I41/amd MoB(001) on Fm-3m CaO(100), fit 2 was studied in r2SCAN+rVV10 with HSE06 band edges (remark: this method failed a lab check: a barrier's change between two metals on one substrate), where its Schottky barrier Φ_n equals 3.01 eV and its Schottky barrier Φ_p equals 2.30 eV.
Within r2SCAN+rVV10 with HSE06 band edges, Fm-3m Li2S(110) on P-4m2 InGaP2(112) [zincblende (110)] is found to have a barrier height for holes going from Li2S to InGaP2 of -1.78 eV and a barrier height for electrons going from InGaP2 to Li2S of 0.766 eV.
Hf4Ga2N (P4/mmm, #123) was studied in r2SCAN meta-GGA, where its E_f equals -0.8 eV atom⁻¹.
Within r2SCAN+rVV10, P63/mmc Hf(0001) on F-43m ZnS(110) is found to have a shortest nearest-neighbor distance across the interface of 2.45 angstrom and an interfacial dipole energy of 0.516 eV.